Within DD-RSH-CAM with spin-orbit coupling, S5 Se1 Ti3 (space group Pmn2₁) is found to have a calculated band gap of 0.5 eV.
Within r2SCAN+rVV10, As1 In3 S3 (space group Cm) is found to have a calculated band gap of 0.7 eV.
Within r²SCAN, V4CN2 (space group Cmmm) is found to have a calculated band gap of 0.0 eV.
K2 S2 Te1 (space group Cmc2₁) (start: r²SCAN) was studied in GW (G0W0@r2SCAN), where its calculated band gap equals 2.2 eV.
Cu4 Li2 S8 Ta1 V1 (space group P-42m) was studied in HSE, where its calculated band gap equals 2.0 eV.
I3 Sc1 (space group R-3c) was studied in HSE, where its calculated band gap equals 2.5 eV.
Within HSE06+D3, B1 S3 Si1 (space group Cmc2₁) is found to have a calculated band gap of 2.5 eV.
CdGa2SnP4 (space group I-4) was studied in HSE06+D3, where its calculated band gap equals 1.7 eV.